Formula	System	Theory	Remark	Result
gas-phase reaction Mo(cyclo[CH2CHCHCHCHCHCH])(CO)2 + Si(OH)(OSiH3)3 → MoH(OSi(OSiH3)3)(cyclo[CH2CHCHCHCHCHCH])(CO)2	second reactant: a molecular model of a lone silanol; surface modeled: silica	transition-state theory with Eckart tunneling on ωB97M-V//ωB97X-D3(BJ)	not checked against measurements; overstated, as the saddle lies below the reactants	log10 of the rate constant in cm³ molecule⁻¹ s⁻¹ (100 °C, high-pressure limit) -16.5; log10 of the rate constant in cm³ molecule⁻¹ s⁻¹ (200 °C, high-pressure limit) -16.6; log10 of the rate constant in cm³ molecule⁻¹ s⁻¹ (300 °C, high-pressure limit) -16.7; log10 of the rate constant in cm³ molecule⁻¹ s⁻¹ (400 °C, high-pressure limit) -16.7
gas-phase abstraction NbH3Cp2 + NH2 → NbH2Cp2 + NH3	-	transition-state theory with Eckart tunneling on ωB97M-V//ωB97X-D3(BJ)	not checked against measurements; overstated, as the saddle lies below the reactants	log10 of the rate constant in cm³ molecule⁻¹ s⁻¹ (100 °C, high-pressure limit) -11.5; log10 of the rate constant in cm³ molecule⁻¹ s⁻¹ (200 °C, high-pressure limit) -11.7; log10 of the rate constant in cm³ molecule⁻¹ s⁻¹ (300 °C, high-pressure limit) -11.8; log10 of the rate constant in cm³ molecule⁻¹ s⁻¹ (400 °C, high-pressure limit) -11.8
silylation channel of the gas-phase VCl4 + SiHCl3 reaction leading to V(SiCl3)Cl3 + HCl	-	transition-state theory with Eckart tunneling on PBE0-D3(BJ)//ωB97X-D3(BJ)	not checked against measurements; spin-contaminated	log10 of the rate constant in cm³ molecule⁻¹ s⁻¹ (100 °C, high-pressure limit) -36.3; log10 of the rate constant in cm³ molecule⁻¹ s⁻¹ (200 °C, high-pressure limit) -31.6; log10 of the rate constant in cm³ molecule⁻¹ s⁻¹ (300 °C, high-pressure limit) -28.5; log10 of the rate constant in cm³ molecule⁻¹ s⁻¹ (400 °C, high-pressure limit) -26.3
the gas-phase abstraction Ir(Me-amd)(CO)2 + OH → Ir(CH3NC(CH2)NCH3)(CO)2 + H2O	Me-amd: N,N'-dimethylacetamidinate	transition-state theory with Eckart tunneling on PW6B95-D3(BJ)//ωB97X-D3(BJ)	not checked against measurements; overstated, as the saddle lies below the reactants	log10 of the rate constant in cm³ molecule⁻¹ s⁻¹ (100 °C, high-pressure limit) -13.2; log10 of the rate constant in cm³ molecule⁻¹ s⁻¹ (200 °C, high-pressure limit) -13.4; log10 of the rate constant in cm³ molecule⁻¹ s⁻¹ (300 °C, high-pressure limit) -13.6; log10 of the rate constant in cm³ molecule⁻¹ s⁻¹ (400 °C, high-pressure limit) -13.6
the gas-phase protolysis Ta(CH3O)5 + HCl → Ta(CH3O)4Cl + CH3OH	-	transition-state theory with Eckart tunneling on r2SCAN-D4//ωB97X-D3(BJ)	the same calculation in ωB97M-V missed its lab check on rates; overstated, as the saddle lies below the reactants	log10 of the rate constant in cm³ molecule⁻¹ s⁻¹ (100 °C, high-pressure limit) -9.6; log10 of the rate constant in cm³ molecule⁻¹ s⁻¹ (200 °C, high-pressure limit) -10.2; log10 of the rate constant in cm³ molecule⁻¹ s⁻¹ (300 °C, high-pressure limit) -10.7; log10 of the rate constant in cm³ molecule⁻¹ s⁻¹ (400 °C, high-pressure limit) -11.2
homogeneous gas-phase protolytic reaction between Ti(NH2)3F and NH3 producing Ti(NH2)4 and HF	-	transition-state theory with Eckart tunneling on CCSD(T)//ωB97X-D3(BJ)	the same calculation in ωB97M-V missed its lab check on rates; its basis overbinds saddles with such heavy atoms, so the barrier is probably too low	log10 of the rate constant in cm³ molecule⁻¹ s⁻¹ (100 °C, high-pressure limit) -24.4; log10 of the rate constant in cm³ molecule⁻¹ s⁻¹ (200 °C, high-pressure limit) -21.6; log10 of the rate constant in cm³ molecule⁻¹ s⁻¹ (300 °C, high-pressure limit) -20.1; log10 of the rate constant in cm³ molecule⁻¹ s⁻¹ (400 °C, high-pressure limit) -19.1
gas-phase protolysis Pt(CH3)3Cp + CH3SH → Pt(CH3S)(CH3)2Cp + CH4	-	transition-state theory with Eckart tunneling on ωB97M-V//ωB97X-D3(BJ)	this method missed its lab check on rates	log10 of the rate constant in cm³ molecule⁻¹ s⁻¹ (100 °C, high-pressure limit) -35.5; log10 of the rate constant in cm³ molecule⁻¹ s⁻¹ (200 °C, high-pressure limit) -31.2; log10 of the rate constant in cm³ molecule⁻¹ s⁻¹ (300 °C, high-pressure limit) -28.3; log10 of the rate constant in cm³ molecule⁻¹ s⁻¹ (400 °C, high-pressure limit) -26.3
gas-phase ligand exchange MoCp2Cl2 + SiH3N(CH3)2 → Mo(N(CH3)2)Cp2Cl + SiH3Cl	-	transition-state theory with Eckart tunneling on PW6B95-D3(BJ)//ωB97X-D3(BJ)	not checked against measurements; part of the path wasn't followed, so the barrier may be higher	log10 of the rate constant in cm³ molecule⁻¹ s⁻¹ (100 °C, high-pressure limit) -35.8; log10 of the rate constant in cm³ molecule⁻¹ s⁻¹ (200 °C, high-pressure limit) -31.9; log10 of the rate constant in cm³ molecule⁻¹ s⁻¹ (300 °C, high-pressure limit) -29.3; log10 of the rate constant in cm³ molecule⁻¹ s⁻¹ (400 °C, high-pressure limit) -27.4
homogeneous gas reaction in which SiH3F and BH3 swap ligands to yield SiH4 and BH2F	-	transition-state theory with Eckart tunneling on ωB97M-V//ωB97X-D3(BJ)	not checked against measurements	log10 of the rate constant in cm³ molecule⁻¹ s⁻¹ (100 °C, high-pressure limit) -19.7; log10 of the rate constant in cm³ molecule⁻¹ s⁻¹ (200 °C, high-pressure limit) -18.2; log10 of the rate constant in cm³ molecule⁻¹ s⁻¹ (300 °C, high-pressure limit) -17.2; log10 of the rate constant in cm³ molecule⁻¹ s⁻¹ (400 °C, high-pressure limit) -16.5
homogeneous gas reaction in which W(CH3)3Br2 and Al(CH3)3 swap ligands to yield W(CH3)4Br and Al(CH3)2Br	-	transition-state theory with Eckart tunneling on ωB97M-V//ωB97X-D3(BJ)	not checked against measurements; overstated, as the saddle lies below the reactants; strong spin-orbit coupling is left out	log10 of the rate constant in cm³ molecule⁻¹ s⁻¹ (100 °C, high-pressure limit) -14.5; log10 of the rate constant in cm³ molecule⁻¹ s⁻¹ (200 °C, high-pressure limit) -14.6; log10 of the rate constant in cm³ molecule⁻¹ s⁻¹ (300 °C, high-pressure limit) -14.7; log10 of the rate constant in cm³ molecule⁻¹ s⁻¹ (400 °C, high-pressure limit) -14.6
gas-phase abstraction pathway from SiH3N(CH3)2 + O to SiH3N(CH2)(CH3) + OH	-	transition-state theory with Eckart tunneling on r2SCAN-D4//ωB97X-D3(BJ)	-	log10 of the rate constant in cm³ molecule⁻¹ s⁻¹ (100 °C, high-pressure limit) -9.2; log10 of the rate constant in cm³ molecule⁻¹ s⁻¹ (200 °C, high-pressure limit) -9.2; log10 of the rate constant in cm³ molecule⁻¹ s⁻¹ (300 °C, high-pressure limit) -9.1; log10 of the rate constant in cm³ molecule⁻¹ s⁻¹ (400 °C, high-pressure limit) -9.1
gas-phase metathesis of Ta(CH3)3Cl2 with SiH3N(CH3)2 to form Ta(N(CH3)2)(CH3)3Cl and SiH3Cl	-	transition-state theory with Eckart tunneling on ωB97M-V//ωB97X-D3(BJ)	not checked against measurements	log10 of the rate constant in cm³ molecule⁻¹ s⁻¹ (100 °C, high-pressure limit) -27.0; log10 of the rate constant in cm³ molecule⁻¹ s⁻¹ (200 °C, high-pressure limit) -24.7; log10 of the rate constant in cm³ molecule⁻¹ s⁻¹ (300 °C, high-pressure limit) -23.2; log10 of the rate constant in cm³ molecule⁻¹ s⁻¹ (400 °C, high-pressure limit) -22.1
homogeneous gas-phase protolytic reaction between Ga(CH3)I2 and HI producing GaI3 and CH4	-	transition-state theory with Eckart tunneling on r2SCAN-D4//ωB97X-D3(BJ)	the same calculation in ωB97M-V missed its lab check on rates	log10 of the rate constant in cm³ molecule⁻¹ s⁻¹ (100 °C, high-pressure limit) -18.8; log10 of the rate constant in cm³ molecule⁻¹ s⁻¹ (200 °C, high-pressure limit) -17.8; log10 of the rate constant in cm³ molecule⁻¹ s⁻¹ (300 °C, high-pressure limit) -17.1; log10 of the rate constant in cm³ molecule⁻¹ s⁻¹ (400 °C, high-pressure limit) -16.6
homogeneous gas-phase protolytic reaction between Zr(OH)F3 and H2O producing Zr(OH)2F2 and HF	-	transition-state theory with Eckart tunneling on PW6B95-D3(BJ)//ωB97X-D3(BJ)	the same calculation in ωB97M-V missed its lab check on rates	log10 of the rate constant in cm³ molecule⁻¹ s⁻¹ (100 °C, high-pressure limit) -15.7; log10 of the rate constant in cm³ molecule⁻¹ s⁻¹ (200 °C, high-pressure limit) -14.8; log10 of the rate constant in cm³ molecule⁻¹ s⁻¹ (300 °C, high-pressure limit) -14.4; log10 of the rate constant in cm³ molecule⁻¹ s⁻¹ (400 °C, high-pressure limit) -14.1
gas-phase metathesis of Hf(CH3O)4 with SiH3N(CH3)2 to form Hf(N(CH3)2)(CH3O)3 and SiH3OCH3	-	transition-state theory with Eckart tunneling on PW6B95-D3(BJ)//ωB97X-D3(BJ)	not checked against measurements; part of the path wasn't followed, so the barrier may be higher	log10 of the rate constant in cm³ molecule⁻¹ s⁻¹ (100 °C, high-pressure limit) -18.6; log10 of the rate constant in cm³ molecule⁻¹ s⁻¹ (200 °C, high-pressure limit) -17.9; log10 of the rate constant in cm³ molecule⁻¹ s⁻¹ (300 °C, high-pressure limit) -17.3; log10 of the rate constant in cm³ molecule⁻¹ s⁻¹ (400 °C, high-pressure limit) -16.9
homogeneous gas reaction in which HfF4 and BBr3 swap ligands to yield HfBrF3 and BBr2F	-	transition-state theory with Eckart tunneling on CCSD(T)//ωB97X-D3(BJ)	not checked against measurements; part of the path wasn't followed, so the barrier may be higher; overstated, as the saddle lies below the reactants; its basis overbinds saddles with such heavy atoms, so the barrier is probably too low	log10 of the rate constant in cm³ molecule⁻¹ s⁻¹ (100 °C, high-pressure limit) -12.8; log10 of the rate constant in cm³ molecule⁻¹ s⁻¹ (200 °C, high-pressure limit) -13.1; log10 of the rate constant in cm³ molecule⁻¹ s⁻¹ (300 °C, high-pressure limit) -13.3; log10 of the rate constant in cm³ molecule⁻¹ s⁻¹ (400 °C, high-pressure limit) -13.4
homogeneous gas reaction in which RuOF4 and BCl3 swap ligands to yield RuOClF3 and BCl2F	-	transition-state theory with Eckart tunneling on ωB97M-V//ωB97X-D3(BJ)	not checked against measurements; part of the path wasn't followed, so the barrier may be higher	log10 of the rate constant in cm³ molecule⁻¹ s⁻¹ (100 °C, high-pressure limit) -17.4; log10 of the rate constant in cm³ molecule⁻¹ s⁻¹ (200 °C, high-pressure limit) -16.8; log10 of the rate constant in cm³ molecule⁻¹ s⁻¹ (300 °C, high-pressure limit) -16.3; log10 of the rate constant in cm³ molecule⁻¹ s⁻¹ (400 °C, high-pressure limit) -16.0
homogeneous gas reaction in which RuCl4 and AlI3 swap ligands to yield RuCl3I and AlClI2	-	transition-state theory with Eckart tunneling on PW6B95-D3(BJ)//ωB97X-D3(BJ)	not checked against measurements; in ωB97M-V at 300 °C it's limited by collisions, so only an upper bound; a ground state's spin is unsure; overstated, as the saddle lies below the reactants	log10 of the rate constant in cm³ molecule⁻¹ s⁻¹ (100 °C, high-pressure limit) -9.7; log10 of the rate constant in cm³ molecule⁻¹ s⁻¹ (200 °C, high-pressure limit) -9.7; log10 of the rate constant in cm³ molecule⁻¹ s⁻¹ (300 °C, high-pressure limit) -9.7; log10 of the rate constant in cm³ molecule⁻¹ s⁻¹ (400 °C, high-pressure limit) -9.6
gas-phase abstraction Sc(Me-amd)Cp2 + H → Sc(CH3NC(CH3)NCH2)Cp2 + H2	Me-amd: N,N'-dimethylacetamidinate	transition-state theory with Eckart tunneling on PBE0-D3(BJ)//ωB97X-D3(BJ)	not checked against measurements	log10 of the rate constant in cm³ molecule⁻¹ s⁻¹ (100 °C, high-pressure limit) -11.0; log10 of the rate constant in cm³ molecule⁻¹ s⁻¹ (200 °C, high-pressure limit) -11.0; log10 of the rate constant in cm³ molecule⁻¹ s⁻¹ (300 °C, high-pressure limit) -11.0; log10 of the rate constant in cm³ molecule⁻¹ s⁻¹ (400 °C, high-pressure limit) -11.0
gas-phase protolysis Ti(CH3)2Cp2 + CH3OH → Ti(CH3O)(CH3)Cp2 + CH4	-	transition-state theory with Eckart tunneling on PW6B95-D3(BJ)//ωB97X-D3(BJ)	the same calculation in ωB97M-V missed its lab check on rates	log10 of the rate constant in cm³ molecule⁻¹ s⁻¹ (100 °C, high-pressure limit) -24.2; log10 of the rate constant in cm³ molecule⁻¹ s⁻¹ (200 °C, high-pressure limit) -22.3; log10 of the rate constant in cm³ molecule⁻¹ s⁻¹ (300 °C, high-pressure limit) -21.1; log10 of the rate constant in cm³ molecule⁻¹ s⁻¹ (400 °C, high-pressure limit) -20.2
homogeneous gas reaction in which GeH3Cl and AlH3 swap ligands to yield GeH4 and AlH2Cl	-	transition-state theory with Eckart tunneling on ωB97M-V//ωB97X-D3(BJ)	not checked against measurements; overstated, as the saddle lies below the reactants	log10 of the rate constant in cm³ molecule⁻¹ s⁻¹ (100 °C, high-pressure limit) -12.9; log10 of the rate constant in cm³ molecule⁻¹ s⁻¹ (200 °C, high-pressure limit) -12.9; log10 of the rate constant in cm³ molecule⁻¹ s⁻¹ (300 °C, high-pressure limit) -12.8; log10 of the rate constant in cm³ molecule⁻¹ s⁻¹ (400 °C, high-pressure limit) -12.8
homogeneous gas reaction in which Ti(CH3)Cl3 and AlCl3 swap ligands to yield TiCl4 and Al(CH3)Cl2	-	transition-state theory with Eckart tunneling on PBE0-D3(BJ)//ωB97X-D3(BJ)	not checked against measurements; overstated, as the saddle lies below the reactants	log10 of the rate constant in cm³ molecule⁻¹ s⁻¹ (100 °C, high-pressure limit) -14.4; log10 of the rate constant in cm³ molecule⁻¹ s⁻¹ (200 °C, high-pressure limit) -14.5; log10 of the rate constant in cm³ molecule⁻¹ s⁻¹ (300 °C, high-pressure limit) -14.6; log10 of the rate constant in cm³ molecule⁻¹ s⁻¹ (400 °C, high-pressure limit) -14.6
the gas-phase oxidative addition RhCl(CO) + PH3 → RhH(PH2)Cl(CO)	-	transition-state theory with Eckart tunneling on CCSD(T)//ωB97X-D3(BJ)	the same calculation in ωB97M-V missed its lab check on rates; in ωB97M-V at 300 °C it's limited by collisions, so only an upper bound; needs a change of spin, so may be far slower; another path, which needs no crossing of spins, may set the rate; overstated, as the saddle lies below the reactants; may be far slower at low pressure; its basis overbinds saddles with such heavy atoms, so the barrier is probably too low	log10 of the rate constant in cm³ molecule⁻¹ s⁻¹ (100 °C, singlet path, high-pressure limit) -9.4; log10 of the rate constant in cm³ molecule⁻¹ s⁻¹ (200 °C, singlet path, high-pressure limit) -9.3; log10 of the rate constant in cm³ molecule⁻¹ s⁻¹ (300 °C, singlet path, high-pressure limit) -9.3; log10 of the rate constant in cm³ molecule⁻¹ s⁻¹ (400 °C, singlet path, high-pressure limit) -9.3
gas-phase reaction CoCp(CO) + Si(OOH)(OSiH3)3 → CoH(OOSi(OSiH3)3)Cp(CO)	second reactant: a molecular model of a hydroperoxide; surface modeled: silica	transition-state theory with Eckart tunneling on PW6B95-D3(BJ)//ωB97X-D3(BJ)	not checked against measurements; needs a change of spin, so may be far slower	log10 of the rate constant in cm³ molecule⁻¹ s⁻¹ (100 °C, singlet path, high-pressure limit) -27.5; log10 of the rate constant in cm³ molecule⁻¹ s⁻¹ (200 °C, singlet path, high-pressure limit) -25.5; log10 of the rate constant in cm³ molecule⁻¹ s⁻¹ (300 °C, singlet path, high-pressure limit) -24.2; log10 of the rate constant in cm³ molecule⁻¹ s⁻¹ (400 °C, singlet path, high-pressure limit) -23.3